Calculated properties

gas-phase reaction SnHCl3 → SnHCl2 + Cl by PBE0-D3(BJ) => Sn-Cl distance to the leaving ligand in the reactant 2.302 Å, total Wiberg-Mayer bond order to the leaving ligand 0.85, relaxed force constant of the bond that breaks 241 N/m, Bader charge on the leaving ligand in the reactant -0.55 e, electronic dissociation energy to unrelaxed fragments 373 kJ/mol
gas-phase reaction SnCl2(NH2)2 → SnCl(NH2)2 + Cl by PBE0-D3(BJ) => Sn-Cl distance to the leaving ligand in the reactant 2.324 Å, total Wiberg-Mayer bond order to the leaving ligand 0.79, relaxed force constant of the bond that breaks 219 N/m, Bader charge on the leaving ligand in the reactant -0.59 e, electronic dissociation energy to unrelaxed fragments 383 kJ/mol
gas-phase reaction SnCl2 → SnCl + Cl by PBE0-D3(BJ) => Sn-Cl distance to the leaving ligand in the reactant 2.364 Å, total Wiberg-Mayer bond order to the leaving ligand 0.95, relaxed force constant of the bond that breaks 193 N/m, Bader charge on the leaving ligand in the reactant -0.61 e, electronic dissociation energy to unrelaxed fragments 400 kJ/mol